First-principles data

r2SCAN meta-GGA gives a Sr-for-Al substitution in ordered In0.25Al0.75As in P-43m (ordered phase of the alloy) a unpaired electrons (charge 0) of 1 and a unpaired electrons (charge -1) of 0.0.

r2SCAN+rVV10 gives a Ba-for-Hf substitution in 1T-hafnium disulphide in P-3m1 a unpaired electrons (charge +2) of 0.0 and a unpaired electrons (charge 0) of 0.0.

r2SCAN+rVV10 gives an interstitial Pt atom in rhombohedral bismuth(III) selenide (remark: the spin is unsure; a lower state may be missing) a unpaired electrons (charge +4) of 0.0, a unpaired electrons (charge +3) of 1, a unpaired electrons (charge 0) of 0.0 and a local moment on the Pt atom (charge +3, in its PAW sphere) of 0.30 μB.

r2SCAN meta-GGA predicts that an interstitial Cl atom in YAG (yttrium aluminum garnet) in Ia-3d (remark: the spin is unsure; a lower state may be missing; the guest may have taken a host atom's site) has a unpaired electrons (charge +2) of 1, a unpaired electrons (charge +1) of 0.0, a unpaired electrons (charge 0) of 1, a local moment on the Cl atom (charge +2, in its PAW sphere) of 0.12 μB and a local moment on the Cl atom (charge 0, in its PAW sphere) of 0.00 μB.